Simulation summary

In2TeSe, ultrathin sheet, two layers, parallel, Se over a hollow by PBE+D3(BJ) -> lattice parameter a 4.163 Å, mean NN distance 2.747 Å, thickness between the outermost atoms 13.99 Å, centre-to-centre interlayer spacing 8.518 Å
CdMnS2 (space group P3m1) by DFT-PBE -> total magnetic moment per atom 1.25 μB/atom
Au2CuIn (space group Pmmm) by MACE-MPA-0 (machine-learned potential) -> Θ_D (elastic) 145.8 K
BaSrZn2N2F2 (space group P4mm), 1 + 1 superlattice by PET-MAD-S 1.6 (machine-learned potential) -> Θ_D (elastic) 287.9 K
Zn2Cd2S2TeSe (space group Fmm2), 1 + 1 superlattice by PET-OMAD-S (machine-learned potential) -> E_f -0.58 eV per atom
Nb4CN2 (space group I-4m2) by DFT-PBEsol -> lattice parameter a 4.377 Å, unit-cell edge length c 8.689 Å, ρ 8.214 g cm⁻³, mean NN distance 2.151 Å, mean bond length at the Nb site for 4-fold coordination 2.177 Å
TiClF (space group P63/mmc) by DFT-PBEsol -> electronic density of states near the Fermi level (within about 0.4 eV) 0.710 states/eV per atom, spin polarisation in the vicinity of the Fermi level 48.33 %, largest single-site spin moment (m_max) 0.730 Bohr magnetons
InSe, ultrathin sheet, two layers, turned 180°, Se over In by PBE+D3 -> calculated E_g 1.11 eV
Zn2SeS (space group Cm) by DFT (r2SCAN) -> lattice parameter a 14.48 Å, unit-cell edge length b 3.904 Å, unit-cell edge length c 6.757 Å, ρ 4.753 g cm⁻³, mean NN distance 2.367 Å, cell angle beta (conventional cell) 117.8 deg
NaAgAu2O2 (space group Cmme), 2 + 2 superlattice by SevenNet-l3i5 (machine-learned potential) (remark: doubtful: it relaxed to a cell whose proportions differ from the given one's by over 8%) -> E_f -0.42 eV per atom
ScNbRuFe (space group P4mm) by SevenNet-l3i5 (machine-learned potential) -> E_f -0.32 eV per atom
HgGeSe2, ultrathin sheet, two layers, turned 180°, Se over Hg by DFT (LDA) (remark: doubtful) -> electron work function 5.72 eV
GaSe, sheet, two layers, parallel, Se over Ga by rev-vdW-DF2 -> ionization potential (IP) 5.69 eV
Ru4Ir2CoNi (space group Pmmn), 2 + 2 superlattice by DFT (LDA) (remark: doubtful: it includes the strain energy of another functional's geometry) -> E_f 0.12 eV per atom
ZrNbCN (space group Pmmm), 3 + 3 superlattice by PET-OMat-S (machine-learned potential) -> E_f -1.08 eV per atom
Al4SbAsBi2 (space group P-4m2), 1 + 1 superlattice by r²SCAN+D3(BJ) -> harmonic mean of the directional hole effective masses 0.133 mₑ